4H-SiC [P63mc], La on C's site, 4H polytype, hexagonal (h) C site, charge -1, La relaxed off the site, no free-carrier scattering, 1e20 defects/cm³, averaged over directions by r2SCAN + T-matrix and Boltzmann transport (remark: this method missed its lab check on dopants that give free carriers; the defect's scattering is probably a little low) -> lattice thermal conductivity at 300 K (free paths limited by boundaries to 20 nm) 20.7 W/(m K), lattice thermal conductivity at 300 K (free paths limited by boundaries to 100 nm) 38.0 W/(m K), lattice thermal conductivity at 300 K (free paths limited by boundaries to 1000 nm) 56.5 W/(m K)
AlN, aluminum-site silicon, charge +1, no free-carrier scattering, 1e20 defects/cm³, averaged over directions by HSE06 (partly with r2SCAN force constants) + T-matrix and Boltzmann transport (remark: the same calculation in r2SCAN missed its lab check on dopants that give free carriers; the defect's scattering is probably a little low) -> lattice thermal conductivity at 300 K (with only the defect's force-constant change) 302 W/(m K)
GaAs, arsenic-site tin, charge -1, no free-carrier scattering, 1e20 defects/cm³ by PBEsol (partly with r2SCAN force constants) + T-matrix and Boltzmann transport (remark: the same calculation in r2SCAN missed its lab check on dopants that give free carriers) -> lattice thermal conductivity at 300 K (with only the defect's mass change) 32.1 W/(m K)
alpha-Ga2O3 [R-3c], As on Ga's site, neutral, averaged over directions by r2SCAN + T-matrix and Boltzmann transport (remark: this method missed its lab check; may not be converged in the phonon mesh) -> lattice thermal conductivity at 300 K (1e17 defects/cm³) 16.3 W/(m K), lattice thermal conductivity at 300 K (1e18 defects/cm³) 16.3 W/(m K), lattice thermal conductivity at 300 K (1e19 defects/cm³) 16.0 W/(m K), lattice thermal conductivity at 300 K (1e20 defects/cm³) 14.0 W/(m K), lattice thermal conductivity at 300 K (1e21 defects/cm³) 8.73 W/(m K)
sapphire (Al2O3), aluminum-site zirconium, charge +1, no free-carrier scattering, 1e20 defects/cm³, averaged over directions by r2SCAN + T-matrix and Boltzmann transport (remark: this method missed its lab check on dopants that give free carriers) -> lattice thermal conductivity at 300 K (with only the defect's mass change) 32.1 W/(m K)
bixbyite In2O3 [Ia-3], indium-site arsenic, S6-symmetric In site, charge +2, no free-carrier scattering, 1e20 defects/cm³ by HSE06 (partly with r2SCAN force constants) + T-matrix and Boltzmann transport (remark: the same calculation in r2SCAN missed its lab check on dopants that give free carriers) -> lattice thermal conductivity at 300 K (with only the defect's mass change) 12.6 W/(m K)